Calculated properties

At the r²SCAN level, LiNaPb2BrCl5 in P1 (remark: doubtful) shows an effective mass of electrons of 1.16 m_0.